Computed values

PW6B95-D3(BJ)//ωB97X-D3(BJ) run on the gas-phase protolysis NbCl5 + CH3OH → Nb(CH3O)Cl4 + HCl (remark: the same calculation in ωB97M-V missed its lab check on activation energies) finished: activation enthalpy at 298 K relative to the separated reactants on the singlet surface = -1.5 kJ mol⁻¹
PBE0-D3(BJ)//ωB97X-D3(BJ) run on the gas-phase silylation Ti(N(CH3)2)3Cp + Si2H6 → Ti(N(CH3)2)2(SiH3)Cp + SiH3N(CH3)2 (remark: not checked against measurements) finished: activation enthalpy at 298 K relative to the separated reactants on the singlet surface = 112.0 kJ mol⁻¹
CCSD(T)//PBE0-D3(BJ) run on gas-phase reaction Si(nPr)(OMe)3 + NH3 → Si(nPr)(NH2)(OMe)2 + MeOH (remark: not checked against measurements; the barrier from the reactants' complex may be much higher) finished: enthalpy of activation at 298 K (one step, relative to separated reactants) = 126.4 kJ mol⁻¹
r²SCAN-D4//PBE0-D3(BJ) run on gas-phase reaction AlH2(iPr) → AlH + C3H8 (remark: not checked against measurements) finished: single-step enthalpy barrier at 298 K = 200.9 kJ mol⁻¹